Computed values

PBE+D3(BJ) gives Bi2Sb2TeSe5 (space group Pm) an enthalpy of mixing ΔH_mix from the R3m end members BiSbTe₃ and BiSbSe₃ of -7.415 meV/atom.